Computed values

diamond-cubic Ge (Fd-3m), Au on Ge's site, in its lowest form at each charge by DD-r2SCAN (remark: the spin is unsure) -> lowest principal value of the elastic dipole (positive if it expands the crystal) (charge +1, Fermi level at the valence band top) -2.2 eV, middle principal value of the elastic dipole (positive if it expands the crystal) (charge +1, Fermi level at the valence band top) -2.2 eV, highest principal value of the elastic dipole (positive if it expands the crystal) (charge +1, Fermi level at the valence band top) 9.9 eV
3C-SiC (F-43m), Sn on C's site, charge +3, 3 unpaired electrons, no free-carrier scattering by HSE06 (partly with r2SCAN force constants) + T-matrix and Boltzmann transport (remark: the same calculation in r2SCAN missed its lab check on dopants that give free carriers; the defect's scattering is probably a little low; leaves out scattering by the defect's spin or reorientation; may not be converged in the phonon mesh; rough, as it's largely extrapolated to long waves; from a small supercell, whose images affect the defect strongly) -> lattice thermal conductivity at 300 K (1e21 defects/cm³) 50.6 W/(m K)
substitutional fluorine impurity (F_O) in an amorphous oxide of Ga and Zn in the atomic ratio 1:1, at the oxygen site bound to gallium at 1.84 and 1.89 Å and to zinc at 1.91 Å before defect formation by HSE06 (relaxed in HSE06) (remark: a learned potential made the glass; not checked against measurements; one site in one model; includes a lasting rearrangement of the glass) -> Fermi level, counted upwards from the conduction band minimum, at which the ion takes two electrons and parts into a neutral O vacancy and a distant ion (charge +1) 0.01 eV
cubic In2O3, Ru_In defect, charge +1, spin 1, on the In site with 6 O at a mean 2.18 Å, about Ci symmetry, nucleus: In with 6 O at 2.12 to 2.30 Å, 3.34 Å from the atom with the most spin, mean of 2 alike by r2SCAN on HSE06 geometries (remark: the isotropic part lacks core polarization) -> isotropic ¹¹⁵In hyperfine coupling a 85.0 MHz, axial ¹¹⁵In hyperfine coupling b (A∥ = a + 2b) 3.24 MHz
NH2-terminated α-cristobalite SiO2(101) (4.9 NH2/nm²), band of the N-C stretch of CH2 bonded to C and N (mixed with the N-C stretch of CH3 bonded to N; 2 modes per cell) at the reacting site after the step N-H* + Hf(NEtMe)4 → N-Hf(NEtMe)3* + HNEtMe, cell area 1.6 nm² by DFT (PBEsol) (remark: not checked against measurements; one of several forms of this termination; the product may have lower forms) -> infrared intensity (per cell, field normal to the surface) 28 km/mol
gaseous BCl2(hfac), name: dichloro(hexafluoroacetylacetonato)borane by B2GP-PLYP-D3(BJ)//ωB97X-D3(BJ) (remark: not checked against measurements) -> vertical ionization energy 10.91 eV, adiabatic ionization energy 10.09 eV, vertical electron affinity 2.35 eV, adiabatic electron affinity 2.93 eV, anion vertical detachment energy 3.40 eV
As-doped wurtzite AlN (2.08% anion substitution), no external stress, supercell composition Al48N47As by r2SCAN+rVV10 -> density 3.324 g/cm³, effective polar phonon frequency (perpendicular to c) 668 cm-1, effective polar phonon frequency (along c) 607 cm-1
zinc-blende-type AlN alloyed with Zn and Ge at cation fractions of 8.33% and 8.33%, respectively, stress-free, Al40Zn4Ge4N48 SQS supercell, one configuration by r2SCAN+rVV10 -> effective coordination number of Al 4.0, mean bond length of Al 1.888 Å, effective coordination number of Ge 4.0, mean bond length of Ge 1.874 Å, effective coordination number of Zn 4.0, mean bond length of Zn 2.015 Å
H adatom on Ru(10-15) precovered with 5.9 Si atoms per nm², surface cell area 1.35 nm² by rev-vdW-DF2 -> shortest bond from adsorbate H to surface Ru 1.84 Å
B diffusion along the Σ3 (110) twist grain boundary in bcc W by DFT (r2SCAN) (remark: this method missed its lab check) -> activation energy including any defect formation (along [1-12]) 2.04 eV, activation energy including any defect formation (along [1-1-1]) 2.57 eV, activation energy in the easiest direction minus the bulk's 0.35 eV, activation energy in the easiest direction minus the bulk's, plus the segregation energy -1.30 eV
Zn impurity at the Sigma 11 (332) symmetric tilt boundary about [1-10] in fcc Cu, lowest-energy site, one solute atom per 1.20 nm² by DFT (r2SCAN) -> shortest Zn-Cu distance from the solute 2.52 Å, Bader charge of the Zn solute 0.27 e, Voronoi volume of the Zn solute 13.2 Å³
loss of one CH3CH(CH3)O ligand from adsorbed Ti(CH3CH(CH3)O)4 to give adsorbed Ti(CH3CH(CH3)O)3 and adsorbed CH3CH(CH3)O on Si-terminated TiSi2(111) in the C54 structure, carrying 13.2 H per nm², surface cell area 1.82 nm² by r2SCAN+rVV10//rev-vdW-DF2 (remark: the same calculation in rev-vdW-DF2 missed its lab check on clean surfaces' barriers; the surface itself rearranges; the layer has a lower arrangement that the search missed; the saddle has no imaginary mode on a rigid slab; the search may have missed a lower arrangement of the layer; may include a further rebuilding of the surface) -> activation barrier from the adsorbed reactant 1.45 eV
the reaction Zr(CH3)CpCl2* + H* → ZrCpCl2* + CH4* on Al-terminated D023-ZrAl3(110) by RPBE//rev-vdW-DF2 -> activation barrier from the separately adsorbed reactants 0.75 eV
clean (10-10) surface of wurtzite ZnO, Cl atom (bonded to Mo) of intact adsorbed MoO2Cl2, 0.75 nm⁻² coverage by r2SCAN ΔSCF on r2SCAN+rVV10 geometries (remark: not checked against measurements; partly dissociated, with a bond stretched by over 18%; at best metastable, as a reacted form is lower; less sure, as electrons probably drifted into a level that the hole pulls down) -> core-level Cl 2p3/2 binding-energy shift (relative to Cl bonded to Mo in gaseous MoO2Cl2) -2.30 eV, final-state (screening) part of the Cl 2p3/2 shift (relative to Cl bonded to Mo in gaseous MoO2Cl2) -1.38 eV
cubic SrTiO3, Mn_Sr defect, chemical potentials referenced to the elemental phases by r2SCAN with HSE06 band edges (remark: not checked against measurements) -> formation energy with Fermi level in mid gap 3.58 eV, most stable charge with Fermi level in mid gap 1 e
alpha-GaN, Cd_Ga-Be_i pair, charge +1, atom: N with 1 Be at 1.60 Å, 3 Ga at 1.98 Å and 1 Cd at 2.30 Å, 1.6 Å from the defect by PBEsol ΔSCF on r2SCAN geometries (remark: such values missed their lab check) -> core-level N 1s binding-energy shift (relative to the perfect crystal) 0.57 eV